- monoclinic In₂Al₃Sb₂As₃ in No. 8, Te atom occupying a Sb lattice site (Te(Sb)) (next to 1 Al and 3 In), 1 in 6: LDA (remark: doubtful: it includes the strain energy of another functional's geometry) energy of substitution 0.05 eV
- rhombohedral lead fluoride PbF₂ in No. 166, Se atom occupying a F lattice site (Se(F)), under -3% of biaxial strain in the (111) plane, 1 in 16: GGA-PBEsol energy of substitution 5.71 eV
- trigonal PtSeTe in No. 156, S atom occupying a Se lattice site (S(Se)), 1 in 9: PBE+D3(BJ) energy of substitution 0.02 eV
- trigonal gallium aluminum nitride GaAlN₂ in No. 156, In atom occupying a Ga lattice site (In(Ga)) (site 1 of 2), 1 in 8: GGA-PBEsol energy of substitution 1.83 eV
- CaN2 in I4/mmm, P substituting for N, 1 in 16: r²SCAN energy of substitution 0.90 eV
- monoclinic W₂MoGe₂Si₄ in No. 8, Al atom occupying a Ge lattice site (Al(Ge)) (next to 1 Mo, 5 Si and 4 W), 1 in 6: PET-OMat-S (machine-learned potential) energy of substitution -0.61 eV
- vacancy-ordered double perovskite Cs₂HfCl₆, Te atom occupying a Cl lattice site (Te(Cl)), 1 in 24: GGA-PBE energy of substitution 3.46 eV
- InGaSe2 in R3m, P substituting for Se (next to 3 In), 1 in 14: PET-MAD-S 1.6+D3(BJ) (machine-learned potential) energy of substitution 1.60 eV
- Al4P3As in R3m, S substituting for P (site 2 of 3), 1 in 12: GGA-PBE energy of substitution 0.35 eV
- trigonal gallium aluminum arsenide GaAl₅As₆ in No. 156, Zn atom occupying an Al lattice site (Zn(Al)) (site 4 of 5), 1 in 15: vdW-DF (remark: doubtful: it includes the strain energy of another functional's geometry) energy of substitution 1.49 eV
- hexagonal titanium vanadium germanide Ti₃V₂Ge₃ in No. 193, W atom occupying a vanadium lattice site (W(V)), 1 in 8: LAK (remark: doubtful: it includes the strain energy of another functional's geometry) energy of substitution 0.89 eV
- tetragonal lead titanium tin oxide Pb₂TiSnO₆ in No. 99, Bi atom occupying a Sn lattice site (Bi(Sn)), 1 in 4: PET-OMat-S (machine-learned potential) energy of substitution 1.99 eV
- rhombohedral iridium cobalt silicide IrCo₃Si₄ in No. 146, Fe atom occupying an Ir lattice site (Fe(Ir)), 1 in 4: MACE-MPA-0 (machine-learned potential) energy of substitution 0.08 eV
- tetragonal SiC in No. 119, In atom occupying a Si lattice site (In(Si)), under -1.2% of biaxial strain in the (001) plane, 1 in 16: LDA (remark: doubtful: it includes the strain energy of another functional's geometry) energy of substitution 4.31 eV
- 2H-MoS₂, Fe atom occupying a Mo lattice site (Fe(Mo)), under +0.75% of biaxial strain in the (0001) plane, 1 in 8: PBE+D3(BJ) energy of substitution 2.82 eV
- orthorhombic P in No. 64, S at a substitutional site (S(P)), 1 in 24: SevenNet-0 (machine-learned potential) (remark: doubtful: it includes the strain energy of another functional's geometry) energy of substitution 0.34 eV
- cubic hafnium titanium nitride Hf₃TiN₄ in No. 221, Nb atom occupying a Ti lattice site (Nb(Ti)), 1 in 4: PET-OMat-S (machine-learned potential) energy of substitution 1.38 eV
- covellite CuS, P atom occupying a S lattice site (P(S)) (5-fold site), 1 in 18: MACE-MPA-0 (machine-learned potential) energy of substitution 0.87 eV
- tetragonal cadmium indium gallium selenide CdInGaSe₄ in No. 82, Pb atom occupying a Ga lattice site (Pb(Ga)), 1 in 5: r²SCAN (remark: doubtful: it includes the strain energy of another functional's geometry) energy of substitution 1.57 eV
- Ge11Si3 in Cm, In substituting for Si (site 2 of 3), 1 in 9: MACE-MPA-0 (machine-learned potential) energy of substitution 0.66 eV
- antifluorite K₂Te, I atom occupying a Te lattice site (I(Te)), 1 in 8: GGA-PBE (remark: doubtful) energy of substitution 0.59 eV
- triclinic intermetallic Re₂Ru₃Pd₃ in No. 2, Fe atom occupying a Ru lattice site (Fe(Ru)) (next to 5 Pd, 3 Re and 4 Ru), 1 in 12: PET-OMat-S (machine-learned potential) energy of substitution 0.10 eV
- Nb4CN2 in I-4m2, O substituting for N (site 2 of 2), 1 in 10: r²SCAN energy of substitution -1.19 eV
- cubic aluminum gallium phosphide AlGa₃P₄ in No. 215, Si atom occupying an Al lattice site (Si(Al)), 1 in 4: PET-OMat-S+D3(BJ) (machine-learned potential) energy of substitution 0.93 eV